Simulation summary

At the HISS level, the (1 0 0) surface of Ti-Rh-Al compound TiRh₂Al (I4/mmm) (6.2 Å film) (remark: doubtful: it includes the strain energy of another functional's geometry) shows a surface energy per unit area of 2.64 J m⁻².
At the DFT-PBEsol level, the (100) surface of K3F2Br (Immm) (8.5 Å film) shows an ionization potential (IP) of 5.13 eV.
At the sX-LDA level, the zirconium indium carbide Zr₃InC (C2/m) shows a calculated band gap of 0.00 eV.
At the WC level, a (110)-oriented film of Mo-Cr compound MoCr (about 10 Å thick, with Fe for the outermost Cr) (remark: doubtful) shows a net spin moment of 0.13 Bohr magnetons per atom.
According to DFT (r2SCAN), V substituting for Sc (site 3 of 3) in Sc5O2 (P-1) (1 in 20) has a unit cell dimension a of 5.475 angstrom, a cell length b of 6.103 angstrom, a c-axis length of 7.574 angstrom, a doped-site bond distance d_avg, averaged over the 3 nearest neighbours of 2.195 angstrom and a volume change per atom of -2.032 %.
At the DFT-PBEsol level, inverse Heusler AlCoFe₂(1 1 0) (6.0 Å film) shows an average nearest-neighbor distance of 2.401 angstrom, a slab thickness between the outermost nuclei of 4.278 angstrom and a shortest interatomic contact of 2.373 angstrom.
At the DFT (r2SCAN) level, an Ag atom occupying a Zn lattice site in yttrium palladium zinc silicide Y₂Pd₄ZnSi₃ (P-4m2) (1 in 4) shows an energy of substitution of 1.09 eV.
According to hybrid DFT (HSE06), an Ag atom occupying a Ta lattice site in γ-Ba₄O₉Ta₂ (P6₃/m) (1 in 4) has a calculated widest gap in the density of states around EF of 2.855 eV and a calculated HOMO-LUMO gap of 2.745 eV.